Mo (Im-3m), in biaxial tension in (111), equal strains in the plane, free along its normal | RPBE (remark: not checked against measurements; in r2SCAN an instability sets in before the peak) | ideal biaxial strength (first peak of the true stress): 35.6 GPa | engineering biaxial strain at the peak stress: 20 %
Mg–S pair (neutral atoms, isolated), lowest electronic state found, head-on collision, vs. center-of-mass energy | scalar-relativistic CCSD(T) (remark: not checked against measurements) | distance of closest approach (at 1000 eV): 0.3882 Å | distance of closest approach (at 3000 eV): 0.2365 Å
bare Pnma-NiSi(010) (shortest cell edge along b), Si atom (bonded to 3 N, and to Ni of the surface) of intact adsorbed SiH(NMe2)3, at a coverage of 0.89/nm² | r2SCAN+rVV10 (remark: the thin slab distorts; the surface is metastable, as it has a lower form; at best metastable, as a reacted form is lower) | shortest bond length Si-N: 1.71 Å | longest bond length Si-N: 1.95 Å | bond length Si-Ni (to the surface): 2.29 Å | height above the adsorbate-free surface's top heavy atom: 2.5 Å
low-density amorphous InGaZnO4 (4.75 g/cm³), Zn atom (neighbours O at 1.96, 1.96 and 2.15 Å; H at 1.73 Å; nearest metal Zn at 2.63 Å; 1.73 Å from the defect) at an O vacancy holding one H (charge +1; as H on metal; the missing O was bonded to 2 In and 1 Ga; nearest metals Ga at 1.9 Å, In at 2.4 Å, In at 2.9 Å, Zn at 3.3 Å and Zn at 4.0 Å) | LAK on r2SCAN geometries (remark: such values missed their lab check; a learned potential made the glass) | quadrupole coupling C_Q of ⁶⁷Zn: 20.9 MHz | field-gradient asymmetry η: 0.75
Ga:Hf0.5Zr0.5O2 in the antipolar Pbca phase, 6.25 cation% Ga, with compensating V_O on 1.56% of O sites, ε_xx = ε_yy = +1% referred to the polar phase's (111) plane, this phase's own lowest-energy orientation, one SQS realization, Hf15Zr15Ga2O63 | r2SCAN+rVV10 | effective coordination number of O: 3.4 | mean bond length of O: 2.130 Å
amorphous HfO2 with 6.7 OH per nm², reaction O-H* + GeH4 → O-GeH3* + H2, 1.19 nm² cell, gas at 10 Pa | transition-state theory on ωB97M-V//r2SCAN+rVV10 (remark: not checked against measurements; one patch of a glass that a learned potential made) | Arrhenius activation energy of desorption of the gaseous product (250 °C): 0.02 eV | log10 of the rate constant of desorption of the gaseous product in s⁻¹ (250 °C): 12.6
the gas-phase dissociative ionization e⁻ + SbBr2(NH2) → SbBr(NH2)⁺ + Br + 2 e⁻ | r2SCAN-D4//ωB97X-D3(BJ) (remark: not checked against measurements) | thermochemical threshold energy at 0 K: 10.18 eV
NiCl2(10-14) surface, reaction Ni* + Cl* + HBr(g) → NiBr* + HCl(g) at a top Ni atom (originally bonded to 5 Cl), simulation cell with a 1.44 nm² cross-section parallel to the surface | HSE06-D3(BJ)//r2SCAN+rVV10 (remark: not checked against measurements) | reaction energy of the ligand's uptake: -0.19 eV